Calculated properties

formula	case	functional	remark	result
a 5-layer stack of InSe in AbbA BccB CaaC AbbA CaaC stacking	sites lettered from the bottom, anions in capitals	DFT-LDA	not checked against measurements	spacing between the facing atomic planes of layers 1 and 2 (from the bottom) 2.869 Å; spacing between the facing atomic planes of layers 2 and 3 (from the bottom) 2.870 Å; spacing between the facing atomic planes of layers 3 and 4 (from the bottom) 2.870 Å; spacing between the facing atomic planes of layers 4 and 5 (from the bottom) 2.870 Å
6-layer stack of BN in Ab Bc Ab Ca Ab Bc stacking	registry given bottom first, anions in caps	optB86b-vdW	not checked against measurements	spacing between the facing atomic planes of layers 1 and 2 (from the bottom) 3.258 Å; spacing between the facing atomic planes of layers 2 and 3 (from the bottom) 3.249 Å; spacing between the facing atomic planes of layers 3 and 4 (from the bottom) 3.246 Å; spacing between the facing atomic planes of layers 4 and 5 (from the bottom) 3.247 Å; spacing between the facing atomic planes of layers 5 and 6 (from the bottom) 3.258 Å
6-layer WS2 stack with AbA CaC AbA BcB AbA BcB stacking	registry given bottom first, anions in caps	optB86b-vdW	not checked against measurements	spacing between the facing atomic planes of layers 1 and 2 (from the bottom) 3.068 Å; spacing between the facing atomic planes of layers 2 and 3 (from the bottom) 3.066 Å; spacing between the facing atomic planes of layers 3 and 4 (from the bottom) 3.064 Å; spacing between the facing atomic planes of layers 4 and 5 (from the bottom) 3.065 Å; spacing between the facing atomic planes of layers 5 and 6 (from the bottom) 3.068 Å
6-layer MoS2 in the AbA/BcB/AbA/BcB/CaC/AbA stacking order	registry given bottom first, anions in caps	r2SCAN+rVV10	-	spacing between the facing atomic planes of layers 1 and 2 (from the bottom) 3.103 Å; spacing between the facing atomic planes of layers 2 and 3 (from the bottom) 3.094 Å; spacing between the facing atomic planes of layers 3 and 4 (from the bottom) 3.093 Å; spacing between the facing atomic planes of layers 4 and 5 (from the bottom) 3.095 Å; spacing between the facing atomic planes of layers 5 and 6 (from the bottom) 3.104 Å